Computed values

amorphous InGaZnO4 quenched at 270 K/ps, In atom (bonded to 6 O; 2.61 Å from the defect) at interstitial H (charge +1; as a hydroxyl; nearest metals Zn at 2.5 Å, Ga at 2.6 Å, In at 2.6 Å, Zn at 2.9 Å and In at 3.1 Å)
functional: DFT (r2SCAN)
remark: not checked against measurements; a learned potential made the glass; without the cell's charged background, about 0.2 eV higher per unit of positive charge; with the core hole its sign may differ
initial-state indium 1s core-electron binding energy minus its mean value in the film without defects: -0.40 eV
defect-induced initial-state shift in the In 1s binding energy of the same atom: -0.04 eV